## an isolated pair of neutral Mo and Lu atoms, lowest electronic state found, head-on collision, by centre-of-mass energy
scalar-relativistic r²SCAN results
remark: not checked against measurements
distance of closest approach at 1 eV: 1.878 Å
distance of closest approach at 3 eV: 1.774 Å
distance of closest approach at 10 eV: 1.594 Å
distance of closest approach at 30 eV: 1.391 Å
distance of closest approach at 100 eV: 1.147 Å
distance of closest approach at 300 eV: 0.928 Å

## neutral Na atom interacting with a neutral P atom in vacuum, lowest state found, impact parameter b = 0, vs. Ecm
scalar-relativistic Hartree-Fock results
remark: not checked against measurements
distance of closest approach at 1 eV: 2.104 Å
distance of closest approach at 3 eV: 1.851 Å
distance of closest approach at 10 eV: 1.473 Å
distance of closest approach at 30 eV: 1.093 Å
distance of closest approach at 100 eV: 0.798 Å
distance of closest approach at 300 eV: 0.588 Å

## isolated system of two neutral titanium atoms, lowest state found, impact parameter b = 0, vs. Ecm
scalar-relativistic r²SCAN results
remark: not checked against measurements
distance of closest approach at 300 eV: 0.695 Å
distance of closest approach at 1000 eV: 0.4897 Å
distance of closest approach at 3000 eV: 0.3281 Å

## neutral Ta atom interacting with a neutral Re atom in vacuum, lowest state found, impact parameter b = 0, vs. Ecm
scalar-relativistic Hartree-Fock results
remark: not checked against measurements
distance of closest approach at 300 eV: 0.978 Å
distance of closest approach at 1000 eV: 0.756 Å
distance of closest approach at 3000 eV: 0.577 Å